formula; space group; case; method; remark; result
Ca₂NbPt₃Ge₄; C222; point defect Al_Ge (site 3 of 3), sublattice concentration 1/12; PET-OMat-S (machine-learned potential); -; energy of substitution 0.5 eV
ScAl₂N₃; P-6m2; neutral point defect V_Al (site 3 of 3), 48-atom supercell, elemental reference states; DFT (r2SCAN); -; E_f 7.7 eV
Pd4Pt2AlIn; I4/mmm; -; DFT-PBEsol; -; bulk modulus 201 GPa
A15 Mo₃Ir; -; point defect In_Ir, sublattice concentration 1/8; r2SCAN+SOC; -; energy of substitution 1.2 eV
Co₂Pt; I4/mmm; -; PBEsol+DMFT; -; "maximum PM-phase persistent d-shell moment 1.033 μB; largest instantaneous d-electron local moment 1.711 μB"
CaPdSeO₆; P312; (11-20) surface, d_slab = 10.0 Å; hybrid DFT (HSE06); -; surface energy per unit area 1.3 J m⁻²
La₆RuSn₂; P-62m; (10-10) surface, d_slab = 14.5 Å; DFT (r2SCAN); -; DOS near E_F (about ±0.2 eV) 1.010 states/eV per atom
TiSiC₂; P-4m2; neutral point defect V_Si, 32-atom simulation cell; hybrid DFT (HSE06); doubtful: the moment doesn't fit the electron count, so bands are partly filled on this k-mesh; "computed max. energy gap near E_F 0.375 eV; computed gap between the highest occupied and lowest unoccupied levels 0.000 eV; net spin magnetic moment per cell 3.5 μB; largest on-site spin moment 0.293 μB"